DFT results

substrate-free Hf0.5Zr0.5O2 film 8 cation layers thick, cut parallel to the (110) plane of the monoclinic P21/c crystal, layered Hf/Zr ordering, 3 adsorbed HCl per face, 38 Å² surface cell by r2SCAN on r2SCAN+rVV10 geometries (remark: not checked against measurements) => surface energy σ (mean of both faces, relative to the crystal and free HCl at 0 K) -0.2 J m⁻², energy with respect to the bulk monoclinic (P21/c) phase and isolated HCl at 0 K -62.3 meV per cation, parent-crystal ΔE vs. bulk monoclinic (P21/c) 0.3 meV per cation, binding energy per adsorbed HCl relative to the pristine film (negative for favorable binding) -1.419 eV
unsupported (100)-oriented slab of 6 cation layers from the P42/mnm body-centred tetragonal polymorph of AlN, indexing cell 5.3 × 5.3 × 3.1 Å, surface cell 2×1, HF coverage per face: 2 per 33 Å² by LDA on r2SCAN+rVV10 geometries (remark: not checked against measurements) => surface energy σ (mean of both faces, relative to the crystal and free HF at 0 K) -1.2 J m⁻², ΔE vs. bulk WZ (P63mc) + free HF at 0 K -121.5 meV per cation, ΔE_parent−wz with bulk wurtzite (P63mc) as reference 81.2 meV per cation, binding energy per adsorbed HF relative to the pristine film (negative for favorable binding) -3.031 eV
isolated slab of 6 cation layers cleaved from bulk rutile GeO2 (P42/mnm) along the (101) plane, (2×1) surface cell, 2 × (O → NH) substitution per face per 46 Å² by PBEsol on r2SCAN+rVV10 geometries (remark: not checked against measurements) => surface energy σ (mean of both faces, relative to the crystal and free NH3 and H2O at 0 K) 1.4 J m⁻², energy above bulk rutile (P42/mnm) plus free NH3 and H2O at 0 K 336.6 meV per cation, energy of reaction of the bare film with NH3 to release H2O, per O replaced by NH (exothermic if negative) -0.304 eV
Co (space group Fm-3m), (501) surface, unreconstructed, vicinal to (100) by LDA on rescaled PBEsol geometries (remark: not checked against measurements) => surface energy σ 3.4 J m⁻²; vs observed: Co (Fm-3m): mean surface energy 1.95 J/m² (solid-vapour, near melting point)
free-standing (110) slab of tetragonal (P42/nmc) HfO2 with 6 cation layers, top and bottom surfaces each with 1 NH3 added per 26 Å², Miller indices of the 3.6 × 3.6 × 5.2 Å cell by r2SCAN on r2SCAN+rVV10 geometries (remark: not checked against measurements; it may have no barrier to the lower form; only metastable) => surface energy σ (mean of both faces, relative to the crystal and free NH3 at 0 K) 1.3 J m⁻², energy with respect to the bulk monoclinic (P21/c) phase and isolated NH3 at 0 K 489.5 meV per cation
cubic Ni (space group Fm-3m), (331) surface plane, stepped surface with (111) terraces, unreconstructed by r2SCAN+rVV10 on rescaled PBEsol geometries (remark: not checked against measurements) => surface energy σ 2.8 J m⁻²; vs observed: Ni (Fm-3m): mean surface energy 1.94 J/m² (at melting point, in vacuum, zero creep)
nonpolar o-phase (Pbcn) ZrO2 (100) film with 6 layers of metal ions and vacuum on both sides, top and bottom surfaces each with 1 HF added per 29 Å², Miller indices of the 5.0 × 5.6 × 5.2 Å cell by HSE06 on r2SCAN+rVV10 geometries (remark: not checked against measurements; the Pbcn crystal isn't quite a minimum) => surface energy σ (mean of both faces, relative to the crystal and free HF at 0 K) 0.6 J m⁻², energy with respect to the bulk monoclinic (P21/c) phase and isolated HF at 0 K 283.5 meV per cation
cubic TiN (space group Fm-3m), (375) surface plane, stepped surface vicinal to Ti-ended (111), unreconstructed, PBEsol ground-state edge termination at mid-range μ, 3-fold coordinated Ti as least-coordinated atom, 1 more N atom per period than bulk and terraces by RPBE on rescaled PBEsol geometries (remark: not checked against measurements) => surface energy σ (chemical potentials midway between the pure elements' limits) 2.6 J m⁻²